Calculated properties

- TeSe2 [C2], (110) surface: r2SCAN+rVV10 surface energy γ 0.26 J/m²
- Cs3Bi4 [Immm]: r2SCAN+rVV10 net magnetic moment μ 0.00 Bohr magnetons per atom
- Nb3Bi [Pm-3n]: DFT (r2SCAN) average volume per atom 19.2 Å³ per atom
- Pb₃B₂O₆ [P-1]: DFT (r2SCAN) shear modulus μ 12 GPa, Young modulus 32 GPa
- TiTaN [P3m1]: the bands' velocities (r2SCAN, with PBEsol's spin-orbit correction) intraband plasma energy at the r2SCAN level 3.21 eV
- wurtz-kesterite SnZnLi₂S₄: hybrid DFT (HSE06) phonon thermal conductivity in the direction of highest conductivity at room temperature from HSE06 Boltzmann transport calculations 8.86 W m-1 K-1
- V₂LiO₅ [Pmn2₁]: r2SCAN+U crystallographic density Dx 3.32 g/cm³, formation energy ΔEcp relative to the most competing phases 52 meV atom⁻¹
- InAlO3 [P63/mmc], temperature: 300, mass of: Al, mass: 69.7: Boltzmann equation in r2SCAN, with Al's mass set to 69.7 κl,avg (300 K, BTE, r2SCAN, mass of one element modified) 31.02 W m-1 K-1, maximum directional κL at room temperature from the r2SCAN phonon Boltzmann transport equation with one element's mass modified 32.13 W m-1 K-1, minimum over directions of the lattice thermal conductivity κl at room temperature from r2SCAN Boltzmann transport with mass substitution on one element 28.81 W m-1 K-1, lattice thermal conductivity anisotropy κ_max/κ_min at room temperature with one element's mass changed (BTE, r2SCAN) 1.12, isotopically pure average lattice thermal conductivity at room temperature (r2SCAN, BTE, one element's mass changed) 31.06 W m-1 K-1, mean phonon Γ/ω at room temperature (r2SCAN BTE, atomic mass of one species altered) 1.32 %
- Ti₃CBi [Pm-3m]: DFT (r2SCAN) (remark: the magnetic order is undecided) highest magnetic moment on any atom 0.51 μB, magnetization 0.36 T, magnitude of the spin polarization at the Fermi level 35 %, magnetic energy difference ΔE = E_other − EFM (lowest-energy other order) 0.0 meV per magnetic atom
- β-CrPO₄: r2SCAN+U (remark: without scattering by spins) BTE-calculated LTC along the a axis at room temperature using r2SCAN+U 40.62 W m-1 K-1, r2SCAN+U phonon thermal conductivity in the b direction at room temperature from the Boltzmann transport equation 29.51 W m-1 K-1, c-axis lattice thermal conductivity at room temperature from the Boltzmann transport equation with r2SCAN+U 29.97 W m-1 K-1, largest principal value of the r2SCAN+U BTE lattice thermal conductivity tensor at room temperature 40.62 W m-1 K-1, average lattice thermal conductivity of the isotopically pure crystal at room temperature (BTE, r2SCAN+U) 33.61 W m-1 K-1
- ZnCd₂S₃ [Imm2]: hybrid DFT (HSE06) computed minimum direct band gap 2.40 eV, computed E_gap with SO coupling 2.39 eV
- InSc₃S₆ [R3]: Boltzmann equation in r2SCAN average lattice thermal conductivity at room temperature from the Boltzmann transport equation with r2SCAN 2.87 W m-1 K-1, lattice thermal conductivity along the least conductive direction at room temperature (BTE, r2SCAN) 2.74 W m-1 K-1, κph anisotropy ratio (max/min, 300 K, r2SCAN-BTE) 1.14, average phonon linewidth-to-frequency ratio at room temperature from the Boltzmann transport equation with r2SCAN 2.33 %, Wigner coherence term as a fraction of the total lattice thermal conductivity at room temperature (r2SCAN, Boltzmann transport) 10.09 %